DFT results

At the ωB97M-V (Psi4, def2-TZVPD) level, the Al(CH$_3$) + FH$_2$Si–Cl insertion reaction shows an E(TS) − E(separated reactants) for insertion of 17.76 kJ mol⁻¹.
According to CCSD(T) at the basis limit, SiCl(OH) insertion into H$_3$Si-SiH$_3$ has an E(TS) − E(separated reactants) for insertion of 102.45 kJ mol⁻¹, a ΔE$_r$ of -116.33 kJ mol⁻¹ and a singlet–triplet splitting of the attacking species of 261.64 kJ mol⁻¹.
At the CCSD(T) at the basis limit level, the SiH$_2$ + H$_3$Si–F insertion reaction shows an E(TS) − E(separated reactants) for insertion of 9.36 kJ mol⁻¹ and a ΔE$_r$ of -213.66 kJ mol⁻¹.
According to ωB97M-V (PySCF, def2-TZVPD), the insertion of BF into H3Si-NH2 has an E(TS) − E(separated reactants) for insertion of 24.03 kJ mol⁻¹.
According to MP2 (PySCF, basis: jun-cc-pV(Q+d)Z), the SiCl$_2$ + ClH$_2$Si–Cl insertion reaction has an E(TS) − E(separated reactants) for insertion of 31.57 kJ mol⁻¹.
According to CCSD(T) at the basis limit, BF insertion into H$_3$Ge-OSiH$_3$ has an E(TS) − E(separated reactants) for insertion of 22.15 kJ mol⁻¹ and a ΔE$_r$ of -293.39 kJ mol⁻¹.
According to CCSD(T) at the basis limit, the AlCl + ClH$_2$Si–Cl insertion reaction has an E(TS) − E(separated reactants) for insertion of 77.24 kJ mol⁻¹ and a ΔE$_r$ of -120.88 kJ mol⁻¹.
According to CCSD(T) (Psi4, jul-cc-pV(D+d)Z), CF$_2$ insertion into H$_3$Si-OH has an E(TS) − E(separated reactants) for insertion of 49.34 kJ mol⁻¹.